Computed values

## Ta2AsO6F(1 1 0) surface in Imma, #74
r²SCAN results
remark: perhaps lowered by a distortion
surface energy: 0.40 J/m²

## B20 cobalt monosilicide(1 0 0) surface in P213, #198, non-spin-polarized
r2SCAN+rVV10 results
surface energy: 2.42 J/m²